When the Ti₂CrZn (1 1 0) surface (space group P4/mmm) (10.8 Å thick) is calculated with TM (remark: doubtful: it includes the strain energy of another functional's geometry), the surface energy per unit area is 2.55 J/m².

When the CoNiGe₂ (0 1 0) surface (space group Pmn2₁) (10.6 Å thick) is calculated with SevenNet-l3i5 (machine-learned potential), the surface energy per unit area is 1.54 J/m².

When the (0 1 0) surface of TiSi (titanium monosilicide) (space group Cmcm) (9.3 Å thick) is calculated with DFT (PBEsol), the surface energy per unit area is 2.15 J/m².

When the (100) surface of In4GaP4As (space group Imm2) (6.2 Å film) is calculated with DFT (PBEsol), the surface energy per unit area is 0.72 J/m².

We ran DFT (PBEsol) on the (001) surface of AgTeF6 (space group Fm-3m) (8.6 Å film) and found that its surface energy per unit area is 0.14 J/m².

We ran HISS+SOC on the (110) surface of CaIr2Sn2 (space group P4/nmm) (6.5 Å film) (remark: doubtful: it includes the strain energy of another functional's geometry) and found that its surface energy per unit area is 1.25 J/m².

We ran HSE06 hybrid DFT on the (1 1 0) surface of YbBr₂ (ytterbium(II) bromide) (space group Pnnm) (9.3 Å thick) and found that its surface energy per unit area is 0.18 J/m².

We ran r2SCAN meta-GGA on the PuRh₃ (1 1 1) surface (space group Pm-3m) (4.5 Å thick) and found that its surface energy per unit area is 1.87 J/m².

When the Sr₂Ca₂In₂N (1 1 0) surface (space group I4₁/amd) (7.3 Å thick) is calculated with MACE-MPA-0 (machine-learned potential), the surface energy per unit area is 0.62 J/m².

When the NiAl₂ (1 0 0) surface (space group I4/mmm) (10.0 Å thick) is calculated with HSE03 (remark: doubtful: it includes the strain energy of another functional's geometry), the surface energy per unit area is 1.64 J/m².

We ran DFT (PBEsol) on the (010) surface of Co3Si (space group Cmcm) (11.0 Å film) and found that its surface energy per unit area is 2.96 J/m².

We ran HSEsol on the ZrNiGe (0 0 1) surface (space group P4/nmm) (12.8 Å thick) (remark: doubtful: it includes the strain energy of another functional's geometry) and found that its surface energy per unit area is 1.53 J/m².

We ran HSE06 hybrid DFT on the (1 1 0) surface of K₂NiF₆ (potassium hexafluoronickelate(IV)) (space group Fm-3m) (11.4 Å thick) and found that its surface energy per unit area is 0.19 J/m².

When the CaLaPd₄Ge₂ (11-20) surface (space group P-6m2) (8.7 Å thick) is calculated with r2SCAN meta-GGA, the surface energy per unit area is 1.14 J/m².

When the BaMg₂Ge₂ (1 0 0) surface (space group I4/mmm) (4.6 Å thick) is calculated with HSE06 hybrid DFT (remark: doubtful: it includes the strain energy of another functional's geometry), the surface energy per unit area is 0.79 J/m².

We ran r2SCAN+SOC on the (11-20) surface of InAl3PAs3 (space group R3m) (8.1 Å film) (remark: doubtful: it includes the strain energy of another functional's geometry) and found that its surface energy per unit area is 0.80 J/m².

We ran r2SCAN meta-GGA on the (10-10) surface of Sc4RhInGa2 (space group R-3m) (5.5 Å film) and found that its surface energy per unit area is 1.33 J/m².

When the Ru₂NiCuAl₄ (1 0 0) surface (space group I4mm) (10.0 Å thick) is calculated with r2SCAN+rVV10 (remark: doubtful: it includes the strain energy of another functional's geometry), the surface energy per unit area is 2.35 J/m².

As measured, Co (Fm-3m) has a mean surface energy of 1.95 J/m² (solid at melting point). When the (0001) surface of Co (cobalt) (space group P6/mmm) (5.6 Å thick) is calculated with DFT (PBEsol), the surface energy per unit area is 2.64 J/m².

We ran EAM (force field) on the NiCu₃Al₃ (11-20) surface (space group R3m) (6.7 Å thick) and found that its surface energy per unit area is 1.48 J/m².

When the MnP-type tungsten phosphide (0 1 0) surface (4.8 Å thick) is calculated with r2SCAN meta-GGA, the surface energy per unit area is 2.08 J/m².

When the Y₄Al₂O (1 0 0) surface (space group I4/mmm) (6.8 Å thick) is calculated with r2SCAN+rVV10, the surface energy per unit area is 1.30 J/m².

We ran HSE06 hybrid DFT on the CuNbO₃ (0 1 0) surface (space group P-1) (13.5 Å thick) (remark: doubtful: it includes the strain energy of another functional's geometry) and found that its surface energy per unit area is 0.56 J/m².

When the MoIr₄Cu₃Al₄ (1 0 0) surface (space group C2) (12.2 Å thick) is calculated with vdW-DF (remark: doubtful: it includes the strain energy of another functional's geometry), the surface energy per unit area is 1.95 J/m².